Computed values

With r2SCAN, we obtain for Mg2Zn3Se2Te3 (space group R3m) a hole mass (harmonic mean over directions) of 0.348 m_e.
Calculations on ScAl3O6 (space group P-3m1) (at 12 gigapascals) with TPSS yield a calculated band gap of 4.3 eV.